Calculated properties

vdW-DF3-opt1 predicts that CsTlZn₂Sb₂ [P3̄m1, #164] (remark: doubtful: the gap is so narrow that the bands may be inverted) has a hole mass (harmonic mean over directions) of 0.139 m_e.

AM05 gives Zr₂Ta₄C₅Si [Pm, #6] a density of states within about 0.4 eV of the Fermi level of 0.313 states/eV per atom.

HSE gives Au₇Ag₅ (010) [C2/m, #12] (8.6 Å thick film) (remark: doubtful: it includes the strain energy of another functional's geometry) a surface energy of 1.0 J/m2.

EAM (force field) predicts that Ta₂Co₃ [Fdd2, #43] (remark: doubtful: it relaxed to a cell whose proportions differ from the given one's by over 8%) has a bulk modulus of 175 GPa.

MACE-MPA-0 (machine-learned potential) gives sulfur-site oxygen in Ca₂BiS [R3̄m, #166] (substitution level 1/7) a substitution energy of -1.4 eV.

HSE gives Fe₂CoAl₄ [I4/mmm, #139] (remark: doubtful: the average over energy may be far from the value at the Fermi level itself, and can even change the other way) a density of states within about 0.4 eV of the Fermi level of 0.280 states/eV per atom.

r²SCAN predicts that BaCuMnSe₃ [Cmcm, #63] has a density of states within about 0.4 eV of the Fermi level of 0.480 states/eV per atom, a spin polarisation near the Fermi level of 70.29 % and a largest spin moment on one atom of 4.251 μB.

HLE17 gives 2H-vanadium diselenide a calculated band gap of 0.0 eV.

r²SCAN gives V₄GaSiN₂ [P6̄m2, #187] a lattice constant a of 2.901 Å and a lattice constant c of 12.39 Å.

r²SCAN predicts that Y₂RhNiAl (100) [Imm2, #44] (8.2 Å thick film) has a mean distance to the nearest neighbour of 2.582 Å, a distance between the film's outermost nuclei of 6.317 Å and a shortest distance between two atoms of 2.410 Å.

HSE gives mercury-site gallium (next to 4 S) in Hg₃Zn₅S₃Se₅ [P3m1, #156] (substitution level 1/9) a calculated widest gap near the Fermi level of 0.554 eV and a calculated gap between filled and empty levels of 0.000 eV.

LDA gives arsenic-site germanium in In₂Al₂P₃As [Fmm2, #42] (substitution level 1/4) (remark: doubtful: it includes the strain energy of another functional's geometry) a substitution energy of 1.7 eV.

r²SCAN gives a neutral P vacancy (next to 3 Ga and 1 In) in InGa2P2Sb [Cm] (36-atom cell) a calculated gap between filled and empty levels of 0.000 eV.

r²SCAN gives titanium-site iron in β-Ti₃Au [Pm3̄n, #223] (substitution level 1/24) (remark: doubtful: the cells may be in different spin or electronic states, so their differences needn't come from the stated change) a lattice constant a of 5.075 Å, a mean distance from the doped site to its 14 nearest neighbours of 2.925 Å and a change in volume per atom of -0.510 %.

GGA-PBEsol gives the (100) surface of Ti2PdNi2 [P4/mbm] (13.5 Å film) a work function of 4.0 eV.

HISS predicts that La₃ZnAl₃Si₂ [P6̄2m, #189] has a density of states within about 0.2 eV of the Fermi level of 0.267 states/eV per atom.

GGA-PBEsol predicts that gallium-site zinc (12-fold site) in CaPtGa₅ [P4/mmm, #123] (substitution level 1/20) has a substitution energy of 0.2 eV.

GGA-PBEsol gives Ta₂Al₃ [Fdd2, #43] a volume of 16 Å³/atom.

r²SCAN+D3(BJ) predicts that an isolated sheet of Cu₂Sb₂S₅ [C2/m, #12] (thickness of 2 layers) has a mean distance to the nearest neighbour of 2.293 Å, a height between the outermost atoms of 14.02 Å and a mean spacing of the layers of 8.365 Å.

BLYP predicts that Ta₅Ru [P4/mmm, #123] has a density of states within about 0.2 eV of the Fermi level of 0.732 states/eV per atom.

r²SCAN+D4 gives a neutral nitrogen monovacancy in InGa₄NAs₄ [R3m, #160] (40-atom simulation cell) (remark: doubtful: the moment doesn't fit the electron count, so bands are partly filled on this k-mesh) a calculated gap between filled and empty levels of 0.000 eV.

r²SCAN+rVV10 predicts that a neutral Ar interstitial in SrNiTeO6 [P312] (27-atom cell, from the pure elements) has a formation energy of 3.8 eV.

GGA-PBEsol gives PbGe₃STe₂Se [Cm, #8] a volume of 25 Å³/atom.

GGA-PBEsol gives PbGe5SSe5 [Pm] a volume of 23 Å³/atom.

r²SCAN gives aluminum-site zinc (next to 6 Al and 6 Co) in Co₂NiAl [R3m, #160] (with 25% zinc) a density of states within about 0.4 eV of the Fermi level of 0.771 states/eV per atom, a spin polarisation near the Fermi level of -51.77 %, a net spin moment of the cell of 15.31 μB and a largest spin moment on one atom of 1.961 μB.

HSE gives the (010) surface of Sr2SbSnP [P21/m] (13.2 Å film) an electron affinity of 3.3 eV.

LDA predicts that Zr₄NiCu (100) [I422, #97] (13.1 Å thick film) has a work function of 3.4 eV.

rev-vdW-DF2 predicts that PbSn₂HgTe₄ [P2/m, #10] has a density of states within about 0.4 eV of the Fermi level of 0.371 states/eV per atom.

HSE gives a neutral Au-on-Ge antisite (4-fold site) in Ba2MgAu4Ge3 [P-4m2] (30-atom cell, from the pure elements) (remark: doubtful: it includes the strain energy of another functional's geometry) a formation energy of 0.3 eV.

r²SCAN+SOC predicts that a neutral La-on-Rh antisite in LaRhAl5 [P4/mmm] (28-atom cell) (remark: doubtful: a label or description may not fit the structure that was computed) has a density of states within about 0.4 eV of the Fermi level of 0.425 states/eV per atom.

r²SCAN-L predicts that CaPd₂SiP (100) [I4mm, #107] (8.2 Å thick film) has a work function of 4.1 eV.

vdW-DF3-opt2 gives CaZr₂Zn₆ [P6/mmm, #191] a density of states within about 0.4 eV of the Fermi level of 0.687 states/eV per atom.